We ran r2SCAN on NaRhGeO4 (Imma) and found that its Vzz(Na) is 0.88 ×10²¹ V/m², its sodium electric field gradient (EFG) asymmetry parameter is 0.86, its abs(CQ) for Na is 2.21 MHz, its position of the highest-frequency peak in the sodium NQR spectrum is 1.23 MHz, its Vzz(Rh) is 1.79 ×10²¹ V/m² and its rhodium electric field gradient (EFG) asymmetry parameter is 0.30.
We ran r2SCAN on Sc2HfIr9 (P4/mmm, No. 123) and found that its hyperbolic window width is 0.00 eV and its average interband contribution to Im(ε) in the 800–2500 nm range is 51.
When Sr2AgAu (Amm2, No. 38) is calculated with r2SCAN, the single-crystal elastic constant C44 is 17.2 GPa, the single-crystal elastic constant C55 is 21.7 GPa and the single-crystal elastic constant C66 is 19.1 GPa.
When VCoCuGa (F-43m, No. 216) is calculated with r2SCAN, the formation energy relative to the convex hull is 125 meV/atom, the E_coh per atom is 4.15 eV atom⁻¹ and the ρ is 8.37 g/cc.
We ran r2SCAN on HfZrTiNi3PdAs4 (Pm) and found that its As 4p projected DOS at the Fermi level (states/eV per As atom) is 0.073.
We ran r2SCAN+rVV10 on BaAgP (I4_1md, No. 109) and found that its conduction-band effective mass is 0.13 m₀.
We ran r2SCAN shifted to the HSE06 gap on V4SiSe4S4 (F-43m, No. 216) and found that its static index of refraction (electronic only) is 3.16, its ion-clamped dielectric constant is 10.0, its index of refraction at 589 nm is 2.70, its absorption threshold for vertical transitions at α = 1 μm⁻¹ is 1.53 eV, its calculated absorption threshold measured from the band-gap energy is 0.11 eV and its absorption threshold for vertical transitions at α = 10 μm⁻¹ is 1.69 eV.
When Sc4Rh2Pt (R-3m, No. 166) is calculated with r2SCAN, the calculated SOC-corrected band gap is 0.00 eV.
When Sr6N3H2Br (P-3m1, No. 164) is calculated with r2SCAN shifted to the HSE06 gap, the absorption threshold for vertical transitions at α = 1 μm⁻¹ is 2.89 eV, the calculated absorption threshold measured from the band-gap energy is 0.07 eV, the absorption threshold for vertical transitions at α = 10 μm⁻¹ is 3.24 eV, the coefficient of direct absorption for 589 nm light is 0.00 per μm and the ideal PCE at 0.5 μm absorber thickness (direct transitions only) is 5.8 %.
We ran r2SCAN on Sr2CoRh2 (Immm, No. 71) and found that its number of electrons in occupied 3d states per Co atom is 7.6, its centre of gravity of the occupied Co 3d states with respect to the Fermi energy is -2.58 eV, its number of electrons in occupied 4d states per Rh atom is 8.7 and its centre of gravity of the occupied Rh 4d states with respect to the Fermi energy is -2.00 eV.
We ran r2SCAN+rVV10 on C6H17Ag2N3O5S2 (P2_1, No. 4) and found that its hole DOS mass mdh is 8.1 m₀, its valence-band effective DOS at 300 K is 5.8e+20 cm^-3 and its energy separation ΔE to the next valence band is 0.13 eV.
We ran r2SCAN on Y6Sn5 (Ibam) and found that its bare plasma frequency ωpl is 1.55 eV, its rms band velocity at the Fermi level is 2.09 ×10⁵ m/s, its λ × ρ0 is 48.9 ×10⁻¹⁶ Ω m², its smallest intraband plasma frequency is 1.33 eV, its largest intraband plasma frequency is 1.65 eV and its resistivity–mean free path product along the best axis is 45.4 ×10⁻¹⁶ Ω m².
We ran r2SCAN on Cr3PtB3 (Cmcm, No. 63) and found that its magnetic moment per atom is 0.0 μ_B/atom.
When La2ScCu (P4mm, No. 99) is calculated with r2SCAN, the V/N is 27 Å³ per atom.
When Mn5Ni (Amm2, No. 38) is calculated with r2SCAN, the calculated band gap is 0.0 eV.
We ran r2SCAN on rubidium tungstate (Rb2WO4) (C2/m, No. 12) and found that its ratio of bulk modulus to shear modulus is 2.84, its vl is 2.96 km/s, its S-wave velocity VS is 1.45 km/s, its mean sound velocity vm is 1.63 km/s, its Debye temperature is 177 K and its κph,min is 0.44 W m⁻¹ K⁻¹.